Crystal  Case  Method  Remark  Result
elementary step Mo(NH)F5* → Mo(NH)F4* + F* on β-Mo2N(001) (Mo/N termination)  -  rev-vdW-DF2  this method missed its lab check  activation barrier from the adsorbed reactant 0.28 eV
the reaction Al(acac)* → Al* + acac* on Mo(321)  acac: acetylacetonate  RPBE//rev-vdW-DF2  the saddle has no imaginary mode on a rigid slab; DFT didn't follow the whole path  activation barrier from the adsorbed reactant 1.23 eV
reaction Ti(CH3)Cp2* → Ti(CH3)(Cp)* + (Cp)* on Si-terminated C54-TiSi2(111)  -  RPBE//rev-vdW-DF2  a much lower path may exist; DFT didn't follow the whole path  activation barrier from the adsorbed reactant 1.47 eV
reaction acac* → CH3C(CH)O* + CH3CO* on Ru(10-15)  acac: acetylacetonate  RPBE//rev-vdW-DF2  -  activation barrier from the adsorbed reactant 0.64 eV
reaction CoCp(CO)* → Co(CO)* + (Cp)* on Co(0001)  -  RPBE//rev-vdW-DF2  the saddle has no imaginary mode on a rigid slab; the barrier may be far too high, as the path may not begin at the reactant's lowest pose  activation barrier from the adsorbed reactant 1.32 eV
reaction HMe-amd* → Me-amd* + H* on Al-terminated RuAl(100)  HMe-amd: N,N'-dimethylacetamidine, Me-amd: N,N'-dimethylacetamidinate  rev-vdW-DF2  this method missed its lab check  activation barrier from the adsorbed reactant 0.89 eV; energy of the transition state relative to the gas-phase reactant -1.08 eV
reaction Rh(acac)(CO)2* → Rh(CH3C(O)CHC(CH2)O)(CO)2* + H* on Rh(111) precovered with 1.3 acac per nm²  1.57 nm² cell, acac: acetylacetonate  rev-vdW-DF2  this method missed its lab check on clean surfaces' barriers  activation barrier from the adsorbed reactant 0.48 eV; energy of the transition state relative to the gas-phase reactant -2.73 eV; energy of the transition state less that on the clean surface, both relative to the gas 0.20 eV
the reaction SiHCl3* → SiHCl2* + Cl* on Mo/Si-terminated tetragonal MoSi2(110)  -  r²SCAN+rVV10//rev-vdW-DF2  the same calculation in rev-vdW-DF2 missed its lab check  activation barrier from the adsorbed reactant 0.21 eV; energy of the transition state relative to the gas-phase reactant -1.61 eV
the reaction Co(iPr-amd)2* → Co(CH3CH(CH3)NC(CH2)NCH(CH3)CH3)(iPr-amd)* + H* on Si-terminated CoSi2(111) precovered with 5.4 Cl per nm²  1.49 nm² cell, iPr-amd: N,N'-diisopropylacetamidinate  RPBE//rev-vdW-DF2  includes a transfer of charge that depends on the cell, and is probably overstated; may be bound too weakly, as this method favours another spin  activation barrier from the adsorbed reactant 2.06 eV
Ti(CH3CH(CH3)O)(NH2)* → Ti(NH2)* + CH3CH(CH3)O* on the N/Ti-terminated TiN(100) surface  -  RPBE//rev-vdW-DF2  the saddle has no imaginary mode on a rigid slab  activation barrier from the adsorbed reactant 2.27 eV
dissociation step *HCOOH → *HCO + *OH on the (111) facet of Ir  -  RPBE//rev-vdW-DF2  -  activation barrier from the adsorbed reactant 0.68 eV; energy of the transition state relative to the gas-phase reactant 0.62 eV
bond-breaking step that turns adsorbed CHC into adsorbed C2 plus hydrogen adatom on Ni/Si-terminated NiSi(111)  -  optB88-vdW//rev-vdW-DF2  the same calculation in rev-vdW-DF2 missed its lab check; the surface itself rearranges  activation barrier from the adsorbed reactant 1.01 eV